At the transition-state theory on ωB97M-V//r2SCAN+rVV10 level, the etch step (*O)2Si(OH)2 + HF(g) → (*O)SiF(OH)2 + *OH (HF breaking the Si-O back bond) on amorphous SiO2 surface with an OH density of 4.1 nm⁻² (Si site, starting Si-O bonds (Å): 1.60, 1.63, 1.64, 1.64, cell 1.45 nm²) (remark: r2SCAN+rVV10 missed its lab check on barriers; one patch of a glass that a learned potential made; one site of one small amorphous model; the surface is metastable, as it has a lower form) shows a log10 of the rate of crossing the barrier in s⁻¹ (from the gas at 1 Torr, per free site, 250 °C) of -2.0, a log10 of the rate of crossing the barrier in s⁻¹ (from the gas at 1 Torr, per free site, 600 °C) of -0.1, a log10 of the rate constant of crossing the barrier in s⁻¹ (from the adsorbed state, 25 °C) of -5.6, a log10 of the rate constant of crossing the barrier in s⁻¹ (from the adsorbed state, 250 °C) of 2.1 and a log10 of the rate constant of crossing the barrier in s⁻¹ (from the adsorbed state, 600 °C) of 6.1. At the transition-state theory on RPBE//r2SCAN+rVV10 level, the etch step (*Si)3SiF + HCl(g) → (*Si)2SiClF + *SiH (HCl breaking the Si-Si back bond) on slab of Si(111) whose top-layer atoms are each capped with one F (in-plane cell area of 1.15 nm²) (remark: r2SCAN+rVV10 missed its lab check on barriers) shows a log10 of the rate of crossing the barrier in s⁻¹ (from the gas at 1 Torr, per free site, 25 °C) of -33.6, a log10 of the rate of crossing the barrier in s⁻¹ (from the gas at 1 Torr, per free site, 250 °C) of -17.9 and a log10 of the rate of crossing the barrier in s⁻¹ (from the gas at 1 Torr, per free site, 600 °C) of -9.3. At the transition-state theory on ωB97M-V//r2SCAN+rVV10 level, the reaction Si3H8(g) + H* → SiH3* + Si2H6(g) (exchange with a surface group; the molecule's Si atom gives one of its own H atoms to the leaving group, and takes the surface's) at a surface Si atom on H-covered Si0.5Ge0.5(001) 2×1 surface, epitaxially strained by −2.0% to match Si (surface supercell of 2.36 nm²) (remark: not checked against measurements; a higher saddle may lie on the way; one random arrangement of the alloy) shows a log10 of the rate of crossing the barrier in s⁻¹ (from the gas at 1 Torr, per free site, 400 °C) of -9.8, a log10 of the rate of crossing the barrier in s⁻¹ (from the gas at 1 Torr, per free site, 600 °C) of -7.2, a log10 of the rate of crossing the barrier in s⁻¹ (from the gas at 1 Torr, per free site, 800 °C) of -5.5, a log10 of the rate of crossing the barrier in s⁻¹ (from the gas at 1 Torr, per free site, 1000 °C) of -4.3, a log10 of the rate constant of crossing the barrier in s⁻¹ (from the adsorbed state, 400 °C) of -2.1 and a log10 of the rate constant of crossing the barrier in s⁻¹ (from the adsorbed state, 600 °C) of 1.3.